Simulation summary

Ir(Me-amd)(CO)$_{2}$ + CH$_{3}$CH$_{2}$I → Ir(Me-amd)(C$_{2}$H$_{5}$)I(CO)$_{2}$ oxidative addition in the gas phase, Me-amd: N,N'-dimethylacetamidinate | r²SCAN-D4//ωB97X-D3(BJ) (remark: the same calculation in ωB97M-V missed its lab check on transition metals' reaction enthalpies; the path may end in a higher isomer of the product) | reaction enthalpy at 298 K: -102.3 kJ/mol
HfO$_{2}$:(Mg,W) in the polar Pca2₁ phase, on 6.25% and 6.25% of cation sites respectively, stress-free cell, one SQS of composition Hf$_{28}$Mg$_{2}$W$_{2}$O$_{64}$, uniform +P to -P reversal, polar ↔ spacer layers | r²SCAN+rVV10 | mean travel of the anions relative to the cations: 0.555 Å | effective charge of an anion over its travel: -1.97 e
monoclinic zirconium dioxide [P2$_{1}$/c], nearest-neighbor Cl$_{O}$–Si$_{Zr}$ pair, charge 0, spin 1/2, on the O site with 3 Zr at a mean 2.09 Å, about C1 symmetry, nucleus: O with 4 Zr at 2.14 to 2.30 Å, 3.83 Å from the atom with the most spin | r²SCAN on HSE06 geometries (remark: this charge is never the stable one) | quadrupole coupling eQVzz/h of ¹⁷O: -0.56 MHz | net spin on the atom (in its Voronoi cell): 0.030 electrons
amorphous In-Ga oxide (In:Ga = 1:5), H atom (neighbours Ga at 1.69 Å (which has 4 O), Ga at 1.88 Å (4 O); nearest O at 2.39 and 2.42 Å) at an O vacancy holding one H (charge +1; as H on metal; the missing O was bonded to 4 Ga; nearest metals Ga at 1.9 Å, Ga at 2.1 Å, Ga at 2.5 Å, Ga at 2.7 Å and Ga at 3.0 Å) | HSE06 on r²SCAN geometries (remark: such values missed their lab check, which had only other elements; a learned potential made the glass; the structure isn't a minimum in HSE06; includes a lasting rearrangement of the glass) | quadrupole coupling C_Q of ²H: 0.042 MHz | field-gradient asymmetry η: 0.89
amorphous indium-gallium oxide (1:2 In:Ga), O atom (bonded to 1 In and 2 Ga at 1.87 to 2.12 Å), quenched structure 3, no defects | LAK on r²SCAN geometries (remark: such values missed their lab check; a learned potential made the glass) | quadrupole coupling C_Q of ¹⁷O: 5.66 MHz
HfO$_{2}$/SiO$_{2}$ on strained Si$_{0.5}$Ge$_{0.5}$(001) lattice-matched in plane to Si, Si atom (bonded to 1 O at 1.68 Å, 2 Si at 2.39 to 2.48 Å and 1 Ge at 2.47 Å; 1.3 Å from the defect's centre; 0.3 Å into the Si0.5Ge0.5 from the Si0.5Ge0.5/SiO2 interface at the channel's upper face) at an O vacancy (charge 0; 0.1 Å into the amorphous SiO2 from the Si0.5Ge0.5/SiO2 interface at the channel's upper face) in a stack | PBEsol ΔSCF on HSE06 geometries (remark: atoms' shifts narrowly missed their lab check; one small model of the interface; the alloy is an ordered stand-in; the frozen core made Si's shifts 12% too large in test molecules) | core-level Si 2p binding-energy shift (relative to the mean line inside the Si0.5Ge0.5 without the defect): 1.13 eV | initial-state part of the Si 2p shift (relative to the mean line inside the Si0.5Ge0.5 without the defect): 0.91 eV | final-state (screening) part of the Si 2p shift (relative to the mean line inside the Si0.5Ge0.5 without the defect): 0.22 eV
a parallel bilayer of WSi2N4 sliding from AbBcBbA BcCaCcB to AbBcBbA CaAbAaC stacking, at -4% biaxial strain, sites lettered from the bottom, anions in capitals | LDA (remark: not checked against measurements; the LDA lacks long-range dispersion) | interlayer binding energy: 8.84 meV/Å²
wurtzite CdSe [P63mc], Sr on Cd's site, in the growth that favours it most, with chemical potentials relative to the elements of -4.74 eV for Sr and -1.45 eV for Cd | r²SCAN+rVV10 with HSE06 band edges (remark: not checked against measurements) | formation energy with Fermi level at valence band top (charge +1): 1.81 eV | formation energy with Fermi level at valence band top (charge 0): 1.06 eV
a-In–Ga–Zn–O with cation ratio In:Ga:Zn = 1:4:1, O atom (bonded to 2 Ga and 1 Zn; 3.47 Å from the defect) at interstitial H (charge +1; as a hydroxyl; nearest metals Zn at 2.4 Å, In at 2.7 Å, In at 2.8 Å, Zn at 2.9 Å and Ga at 3.2 Å) | LAK on r²SCAN geometries (remark: such values missed their lab check; a learned potential made the glass) | quadrupole coupling C_Q of ¹⁷O: 4.79 MHz
a-In–Ga–Zn–O with cation ratio In:Ga:Zn = 1:3:6, Ga atom (bonded to 4 O and 1 H; to 4 O without the defect; 1.74 Å from the defect) at interstitial H (charge -1; as H on metal; nearest metals Zn at 1.7 Å, Ga at 1.7 Å, Zn at 2.5 Å, Zn at 2.9 Å and Zn at 3.1 Å) | r2SCAN (remark: such values missed their lab check; a learned potential made the glass; usually not the lowest form at this charge) | quadrupole coupling C_Q of ⁷¹Ga: 15.6 MHz | field-gradient asymmetry η: 0.86
reaction O2* → 2 O* on Al/Cu-terminated θ-CuAl2(101) | rev-vdW-DF2 (remark: it probably has a faster way to split) | O-O distance in the transition state (breaking bond): 1.69 Å | magnitude of the transition state's imaginary frequency (rigid slab): 375 cm-1 | net Bader charge on the adsorbate in the transition state: -1.86 e | zero-point correction to the forward barrier: -0.03 eV
amorphous gallium-zinc oxide (5:1 Ga:Zn), Ga atom (bonded to 5 O; to 4 O without the defect; 3.37 Å from the defect) at interstitial H (charge -1; as a hydroxyl; nearest metals Ga at 2.5 Å, Ga at 2.5 Å, Ga at 2.5 Å, Zn at 2.6 Å and Ga at 3.2 Å) | HSE06 on r²SCAN geometries (remark: such values missed their lab check; a learned potential made the glass; metals trap two of the electrons) | quadrupole coupling C_Q of ⁷¹Ga: -21.8 MHz
α-gallium(III) oxide [R$\bar{3}$c], point defect Cu$_{Ga}$, defect conc. 1E20/cm³, zero charge, 2 unpaired e⁻, directional avg. | HSE06 (partly with r²SCAN force constants) + T-matrix and Boltzmann transport (remark: the same calculation in r2SCAN missed its lab check; leaves out scattering by the defect's spin or reorientation) | lattice thermal conductivity at 200 K: 24.4 W/(m K) | lattice thermal conductivity at 400 K: 10.4 W/(m K) | lattice thermal conductivity at 600 K: 6.85 W/(m K)
adsorbate-free hexagonal-phase La$_{2}$O$_{3}$(0001), ordered monolayer of the phosphonic acid C12H27O3P (R-PO(OH)2 → RPO3H* + H*, R = dodecyl, H* on a surface anion), Γ = 2.99 molecules nm⁻², 2/cell | r²SCAN+rVV10 on rev-vdW-DF2 geometries (remark: not checked against measurements; protons moved, so the layer isn't quite the equation's product; includes a rearrangement of the surface) | reaction energy per molecule (from the uncoated surface and the gas, negative if favourable): -4.85 eV
wurtzite aluminum nitride [P6$_{3}$mc], point defect Zr$_{Al}$, charge 0, spin 1/2, about Cs symmetry, nucleus: Zr with 5 N at 2.06 to 2.74 Å, part of the defect and with the most spin | DD-PBE0 on HSE06 geometries (remark: hardly checked against measurements for such a metal; the orbital term is left out, and may be large; the isotropic part lacks core polarization) | axial ⁹¹Zr hyperfine coupling b (A∥ = a + 2b): 18.6 MHz
amorphous indium gallium oxide (In:Ga = 1:1 in atomic ratio) with interstitial hydrogen, averaged across samples | HSE06 (relaxed in HSE06) + transition-state theory with r²SCAN prefactors (remark: a learned potential made the glass; the activation energy is too high, to judge by measurements) | log10 of the defect's diffusivity in cm²/s (charge +1, at 100 °C): -19.5 | log10 of the defect's diffusivity in cm²/s (charge +1, at 200 °C): -15.6